Al2O3 (bulk) (R-3c), etch reaction 1/2 Al2O3(s) + 3 CH3SH(g) → Al(SCH3)3(g) + 1.5 H2O(g)
functional: RPBE//r²SCAN+rVV10
remark: only r2SCAN+rVV10 has a lab check's verdict
overall reaction energy per atom removed: 2.07 eV

CuCl2 (bulk) (C2/m), etch reaction CuCl2(s) + PF3(g) → CuCl2(PF3)(g)
functional: r²SCAN+rVV10
overall reaction energy per atom removed: 1.15 eV